At the CCSD(T)//ωB97X-D3(BJ) level, the gas-phase dissociative electron attachment e⁻ + SiPh(OMe) → Si(OMe)⁻ + Ph (remark: not checked against measurements) shows a thermochemical threshold energy at 0 K of 3.26 eV.

According to PBE0-D3(BJ)//ωB97X-D3(BJ), the gas-phase dissociative electron attachment e⁻ + HfCp(NMe2)2 → Hf(NMe2)2 + Cp⁻ (remark: not checked against measurements) has a thermochemical threshold energy at 0 K of 2.51 eV.